When an isolated system of one neutral cadmium atom and one neutral tantalum atom (lowest electronic state found, relative to the separated-atom limit) is calculated with scalar-relativistic ωB97M-V (remark: not checked against measurements), the V(r = 0.9 Å) is 415.9 eV and the V(r = 1 Å) is 258.1 eV.

We ran scalar-relativistic MP2 on an isolated system of one neutral lithium atom and one neutral argon atom (lowest electronic state found, relative to the separated-atom limit) (remark: not checked against measurements) and found that its V(r = 2 Å) is 0.548 eV, its V(r = 2.2 Å) is 0.319 eV, its V(r = 2.4 Å) is 0.218 eV, its V(r = 2.6 Å) is 0.163 eV, its V(r = 2.8 Å) is 0.126 eV and its V(r = 3 Å) is 0.095 eV.

We ran scalar-relativistic r2SCAN on an isolated system of one neutral germanium atom and one neutral xenon atom (lowest electronic state found, relative to the separated-atom limit) (remark: not checked against measurements) and found that its V(r = 0.3 Å) is 10213.7 eV, its V(r = 0.35 Å) is 6918.9 eV, its V(r = 0.4 Å) is 4854.4 eV, its V(r = 0.45 Å) is 3414.7 eV, its V(r = 0.5 Å) is 2468.5 eV and its V(r = 0.6 Å) is 1394.6 eV.

We ran scalar-relativistic LDA on an isolated pair of neutral I and Re atoms (lowest electronic state found, relative to the separate atoms) (remark: not checked against measurements; lacks spin-orbit coupling, which matters here) and found that its V(r = 1.2 Å) is 131.0 eV, its V(r = 1.3 Å) is 86.20 eV, its V(r = 1.4 Å) is 55.70 eV, its V(r = 1.5 Å) is 35.62 eV, its V(r = 1.6 Å) is 22.48 eV and its V(r = 1.8 Å) is 7.046 eV.

When an isolated system of one neutral beryllium atom and one neutral osmium atom (lowest electronic state found, relative to the separated-atom limit) is calculated with scalar-relativistic MP2 (remark: not checked against measurements; lacks spin-orbit coupling, which matters here), the V(r = 0.7 Å) is 157.0 eV, the V(r = 0.8 Å) is 93.31 eV, the V(r = 0.9 Å) is 56.08 eV, the V(r = 1 Å) is 34.39 eV, the V(r = 1.1 Å) is 21.46 eV and the V(r = 1.2 Å) is 13.21 eV.

When an isolated system of one neutral zirconium atom and one neutral lutetium atom (lowest electronic state found, relative to the separated-atom limit) is calculated with scalar-relativistic CCSD(T) (remark: not checked against measurements; less sure, as one determinant describes the pair poorly), the V(r = 2 Å) is 1.042 eV and the V(r = 2.2 Å) is -0.442 eV.

When an isolated system of one neutral bromine atom and one neutral rubidium atom (lowest electronic state found, relative to the separated-atom limit) is calculated with scalar-relativistic PBE0 (remark: not checked against measurements), the V(r = 1.3 Å) is 57.12 eV, the V(r = 1.4 Å) is 40.18 eV, the V(r = 1.5 Å) is 28.56 eV, the V(r = 1.6 Å) is 20.33 eV, the V(r = 1.8 Å) is 8.870 eV and the V(r = 2 Å) is 2.522 eV.

When an isolated system of one neutral technetium atom and one neutral tungsten atom (lowest electronic state found, relative to the separated-atom limit) is calculated with scalar-relativistic MP2 (remark: not checked against measurements; lacks spin-orbit coupling, which matters here; far from CCSD(T), as second order isn't enough), the V(r = 1.4 Å) is 17.77 eV, the V(r = 1.5 Å) is 6.091 eV and the V(r = 1.6 Å) is -2.825 eV.

When an isolated system of one neutral beryllium atom and one neutral scandium atom (lowest electronic state found, relative to the separated-atom limit) is calculated with scalar-relativistic ωB97M-V (remark: not checked against measurements), the V(r = 0.07 Å) is 10725.8 eV, the V(r = 0.1 Å) is 6353.1 eV, the V(r = 0.125 Å) is 4480.0 eV, the V(r = 0.15 Å) is 3327.1 eV, the V(r = 0.2 Å) is 2012.4 eV and the V(r = 0.25 Å) is 1295.4 eV.

We ran scalar-relativistic PBE0 on an isolated system of one neutral carbon atom and one neutral thallium atom (lowest electronic state found, relative to the separated-atom limit) (remark: not checked against measurements; lacks spin-orbit coupling, which matters here) and found that its V(r = 1.4 Å) is 7.828 eV, its V(r = 1.5 Å) is 4.107 eV, its V(r = 1.6 Å) is 1.757 eV, its V(r = 1.8 Å) is -1.149 eV and its V(r = 2 Å) is -2.411 eV.

We ran scalar-relativistic r2SCAN on an isolated system of one neutral boron atom and one neutral gallium atom (lowest electronic state found, relative to the separated-atom limit) (remark: not checked against measurements) and found that its V(r = 1.4 Å) is 3.134 eV, its V(r = 1.5 Å) is 0.914 eV, its V(r = 1.6 Å) is -0.520 eV and its V(r = 1.8 Å) is -1.897 eV.

When an isolated system of one neutral hydrogen atom and one neutral iodine atom (lowest electronic state found, relative to the separated-atom limit) is calculated with scalar-relativistic Hartree-Fock (remark: not checked against measurements), the V(r = 1.2 Å) is 1.080 eV and the V(r = 1.3 Å) is -0.711 eV.